Computed values

According to r2SCAN+rVV10, Ba₂ZnS₃ (space group #62) (absolute temperature 300 K) has a phonon thermal conductivity of 2.0 W/mK, an isotopically pure lattice thermal conductivity of 2.0 W/mK, a lattice thermal conductivity at a crystallite size of 100 nm of 1.4 W/mK, a lattice thermal diffusivity of 1.4 mm²/s, a volumetric specific heat at constant volume of 1.48 MJ/(m³ K) and an anharmonic phonon linewidth as a percentage of phonon frequency (weighted by heat capacity) of 2.1.
According to r2SCAN, Mn2GaCr3S8 (space group R-3m) (at 600 K) has a phonon thermal conductivity of 5.2 W/mK, an isotopically pure lattice thermal conductivity of 5.2 W/mK, a lattice thermal conductivity at a crystallite size of 100 nm of 3.1 W/mK, a lattice thermal diffusivity of 2.4 mm²/s, a volumetric specific heat at constant volume of 2.16 MJ/(m³ K) and an anharmonic phonon linewidth as a percentage of phonon frequency (weighted by heat capacity) of 2.1.